| Formula | Space group | System | Method | Remark | Surface energy per unit area [J/m^2] | lab value |
|---|---|---|---|---|---|---|
| (001)-oriented aluminum surface | Fm-3m | 10.0 Å film | GGA-PBEsol | - | 1.10 | Al (Fm-3m): mean surface energy 0.98 J/m² (crystal-vapor) |
| (11-20)-oriented In2AlPAs2 surface | P3m1 | 8.4 Å film | MACE-MPA-0 (machine-learned potential) | - | 0.51 | - |
| HfZr2NbN4 | P-6m2 | (11-20) surface, 6.2 Å film | MACE-MPA-0 (machine-learned potential) | - | 2.17 | - |
| Li3Au intermetallic | Fm-3m | (110) facet, 11.0 Å film | GGA-PBE | doubtful: it includes the strain energy of another functional's geometry | 0.65 | - |
| (11-20)-oriented CuPt-ordered In0.5Ga0.5Sb surface | R3m | 4.5 Å film | GGA-PBEsol | - | 0.40 | - |
| (11-20)-oriented ordered YSc0.5Al0.5N2 surface | R3m | 4.9 Å film | GGA-PBEsol | - | 2.51 | - |
| Ga | Cmce | (100) surface, 6.8 Å film | BLYP | doubtful: it includes the strain energy of another functional's geometry | 0.22 | Ga (Cmce): mean surface energy 0.77 J/m² (293 K) |
| Hf2Ta3C5 (hafnium tantalum carbide) | I4/mmm | (110) facet, 9.1 Å film | GGA-PBE | - | 1.49 | - |